LDA gives cadmium bromide in R-3m a V/N of 25.8 A^3/atom.

HSE06 predicts that Al4CN2O in I-42m has a computed band gap Eg of 3.04 eV.

HSE06 gives CaMg5P4 in P-3m1 a V/N of 20.4 A^3/atom.

PET-MAD-S 1.6 (machine-learned potential) predicts that Y2Rh4AlGa3 in Amm2 has a compression modulus of 127 GPa.